Simulation summary

We ran r2SCAN+rVV10 on the reaction Si-CH3 + H2O → Si-OH + CH4 of one molecule with one Si-CH3 bond in Si₃₀C₁₀O₅₅H₃₀ model of organosilicate glass (SiCOH) with a methyl-to-silicon ratio of 1:3 (at one 1.83 Å bond picked as typical, with the attacked Si bonded to O at 1.61, O at 1.63, O at 1.65 and C at 1.83 Å, and the leaving C to 3 H and 1 Si at angles of 110°, 111° and 112° to the bond) (remark: not checked against measurements; the glass is a bond-switching model) and found that its reactant complex energy with respect to the isolated molecule and the empty glass is -0.44 eV.

When the reaction Si-C + HF → Si-F + H-C of one molecule with one Si-C bond in SiOCN glass (H atomic fraction 11%, model stoichiometry Si₄₀O₄₀N₁₈C₁₀H₁₄) (attack at the Si of one SiO3C1 unit, 1.98 Å bond picked for low final-state energy, leaving C attached to 2 H and 2 Si at 101°, 102° and 140° to this bond) is calculated with r2SCAN+rVV10 (remark: not checked against measurements; the glass is a bond-switching model), the reactant complex energy with respect to the isolated molecule and the empty glass is -0.53 eV.

We ran r2SCAN on r2SCAN+rVV10 geometries on the reaction Si-O + HF → Si-F + H-O of one molecule with one Si-O bond in Si₂₇C₁₈O₄₅H₅₄ model of organosilicate glass (SiCOH) with a methyl-to-silicon ratio of 2:3 (site selected for a low-energy activated complex, Si–O distance 1.64 Å, first shell of 3 O and 1 C for the attacked Si and 2 Si for the leaving O, Si–O–Si = 127°) (remark: not checked against measurements; the glass is a bond-switching model) and found that its reactant complex energy with respect to the isolated molecule and the empty glass is -0.32 eV.

We ran PBE0-D3(BJ) on r2SCAN+rVV10 geometries on the reaction Si-N + H2S → Si-SH + H-N of one molecule with one Si-N bond in amorphous Si₃N₄ network (for cleavage of one 1.82 Å bond selected for a low transition-state energy, where the attacked Si has 4 N neighbors and the departing N has 3 Si neighbors, with angles of 90° and 134° to the bond at that N) (remark: not checked against measurements; a learned potential made the glass; other bonds change too; the molecule is no longer intact at the start) and found that its reactant complex energy with respect to the isolated molecule and the empty glass is 2.40 eV.